Calculated properties

crystal; space group; case; functional; remark; result
C15 CaPt₂; Fd3̄m; -; DFT-PBE; -; N(E) within ~0.4 eV of E_F 0.581 states/eV per atom
Na4SiGeO6; Cm; -; DFT-PBE; -; "average bond length from Si to its 4 closest atoms 1.660 angstrom; average bond length from Ge to its 4 closest atoms 1.786 angstrom"
Sn5Si7; P1; -; DFT-PBEsol; -; "unit cell dimension a 4.124 angstrom; lattice parameter b 7.256 angstrom; unit-cell parameter c 10.99 angstrom"
hafnium tantalum telluride HfTaTe₄; P3̄m1; Zr at the Hf position, sublattice concentration 1/4; r2SCAN+D3(BJ); -; ΔE_sub -0.22 eV
Mn6ZnGaN2; Fm-3m; -; DFT-PBE; doubtful: it includes the strain energy of another functional's geometry; heat of formation -0.24 eV atom⁻¹
ordered CuIn₀.₅Ga₀.₅O₂; P3̄m1; -; DFT-PBE; -; compression modulus 130 GPa
ordered Ta₀.₅Nb₀.₅N; P6̄m2; S at the N position, sublattice concentration 1/24; DFT-PBE; -; N(E) within ~0.4 eV of E_F 0.197 states/eV per atom
Si₄GeC₃; P4̄3m; neutral antisite Si on the Ge sublattice, 32-atom host supercell; r2SCAN+D3(BJ); doubtful; N(E) within ~0.4 eV of E_F 0.080 states/eV per atom
titanium(II) selenide (TiSe); -; thin film exposing the (100) face, ~10 Å thick, outermost Se replaced by B; DFT-PBEsol; -; "⟨d_NN⟩ 2.279 angstrom; height difference Δz between the highest and lowest atoms 8.332 angstrom; nearest-neighbour distance from a substitution site to the rest of the slab 2.017 angstrom"
Hf₃SSe₂Te₃; -; neutral vacant Te site (site 2 of 3) in a sheet, 27-atom host supercell; DFT-PBEsol; doubtful; N(E) within ~0.4 eV of E_F 0.344 states/eV per atom
CoNiGeSi; P21/m; (001) surface, 17.6 Å film; PET-OMat-S (machine-learned potential); -; surface energy per unit area 1.42 J/m^2
La₄N₃H₃; P2/m; (100) facet, film thickness 6.0 Å; DFT-PBEsol; -; electron affinity χ 2.39 eV
ordered Sn₀.₂Ge₁.₂Si₁.₆Pb; Pm; -; PET-MAD-S 1.6 (machine-learned potential); -; "modulus of rigidity (Hill average) 29.28 GPa; aggregate Young's modulus Y (VRH) 75.01 GPa; highest Γ-point phonon frequency of the simulation cell 459.9 1/cm; formation energy referenced to the Cm phases of Sn₃Ge₃Si₄ and Pb₃Ge₃Si₄ -1.266 meV atom⁻¹; Voigt-Reuss-Hill Poisson ratio ν_VRH 0.281; longitudinal wave speed c_L in a polycrystal 4.129 km/s"
silver tin lead oxide Ag₅SnPbO₆; P312; neutral vacant O site, 26-site supercell, all Δμ = 0 relative to the elemental phases; DFT (LDA); doubtful: it includes the strain energy of another functional's geometry; formation enthalpy 2.47 eV
ordered AlAs₀.₅P₀.₅; P3m1; neutral vacant P site, 36-site supercell, all Δμ = 0 relative to the elemental phases; DFT-PBE; -; formation enthalpy 4.04 eV
α-elemental boron; R3̄m; neutral native B interstitial, 48-site supercell, all Δμ = 0 relative to the elemental phases; DFT-PBEsol; -; formation enthalpy 4.36 eV
iridium platinum nickel silicide IrPtNi₂Si₄; Pm; neutral antisite Ni on the Pt sublattice, 32-atom host supercell; DFT-PBEsol; -; N(E) within ~0.4 eV of E_F 0.270 states/eV per atom
LaYNb2O8; C2; neutral Y-on-Nb antisite (site 1 of 2), 24-atom cell; DFT-PBE; -; "calculated widest DOS gap near the Fermi level E_F 3.757 eV; calculated energy of the lowest unoccupied state relative to the highest occupied state 0.000 eV"
MgAl; R-3m; (10-10) surface, 14.0 Å film; revPBE; -; N(E) within ~0.2 eV of E_F 0.445 states/eV per atom
Ca-Li compound CaLi₂; I4/mmm; (100) facet, film thickness 13.3 Å; DFT-PBEsol; -; surface energy per unit area 0.54 J/m^2
indium gallium telluride InGaTe₅; I4̄; -; DFT-PBE; -; heat of formation -0.23 eV atom⁻¹
Ta-Nb-Al compound TaNb₂Al₉; Immm; neutral H in an interstitial position, 36-atom host supercell; vdW-DF-cx; doubtful: the average over energy may be far from the value at the Fermi level itself, and can even change the other way; N(E) within ~0.4 eV of E_F 0.178 states/eV per atom
Fe-Ni compound Fe₃Ni₂; I4/mmm; (110) facet, film thickness 3.5 Å; DFT-PBE; -; total magnetic moment per atom 2.05 Bohr magnetons per atom
SnGeSi; P3m1; neutral Cu in an interstitial position, 24-atom host supercell; DFT-PBEsol; -; greatest distance moved by any host atom 0.033 angstrom